DFT results

PBEsol gives Pr3Si2(11-26) surface in R-3 a work function of 2.99 eV.
r2SCAN predicts that the (100) surface of KSi2P3 in P-4m2 has a surface energy of 0.37 J/m2.
r2SCAN gives Mg4Zn3O7 in C2/m a volume of 9.5 Å³/atom.
r2SCAN gives Ti2AlSi3(113) surface in Amm2 an adsorption energy of H by r2SCAN of -0.45 eV, an adsorption energy of N by r2SCAN of -1.61 eV and an adsorption energy of H less that of N by r2SCAN of 1.16 eV.
r²SCAN+rVV10 predicts that NaBe6Br13 in R-3 has a volume of 26.3 Å³/atom.
the study of doping limits (r²SCAN, against HSE06's band edges) gives KMgSb in P4/nmm a p-type doping limit above the valence-band top of -0.57 eV and a n-type doping limit below the conduction-band bottom of -0.12 eV.
optB86b-vdW gives K3NaCu4Se4 in P4mm a volume of 21.8 Å³/atom.
r²SCAN+rVV10 predicts that Hg3(BF4)2F4(100) surface in C2/c (remark: a learned potential puts a cut that couldn't be used 0.07 J/m² lower) has a semilocal electron affinity of 6.28 eV and a semilocal ionisation energy of 8.62 eV.
r2SCAN gives Ta4Ga2C3 in P6_3/mmc a formation energy of -0.59 eV/atom.
r2SCAN gives TiW2Au(001) surface in P4_2/mmc a surface energy of 2.47 J/m2.
r2SCAN predicts that Ge16O in Cm (non-spin-polarized) has a density of 5.18 g/cm³ and a cohesive energy of 3.90 eV/atom.
r2SCAN gives CuP15(001) surface in P2_1 a surface energy of 0.13 J/m2.